Simulation summary

Compound, Symmetry, Method, Computed band gap [eV]
Sr2CuAlO4, P4/mmm, r2SCAN meta-GGA, 2.21
Gd2MgSeS3, R-3m, HSE06 hybrid DFT, 2.30